DFT results

HSE06@PBE gives a (001) slab of rutile hafnium oxide (4.8 Å film) a CBM depth below vacuum of 1.85 eV. Measurements on HfO2 (phase not stated) find an electron affinity of 2.5 eV.